## gaseous VH(vinyl)3, name: hydridotrivinylvanadium
ωB97M-V//ωB97X-D3(BJ) results
V 3d share of the orbital emptied by vertical ionization: 84 %
C 2p share of the orbital emptied by vertical ionization: 14 %
root-mean-square radius of the orbital emptied by vertical ionization: 1.4 Å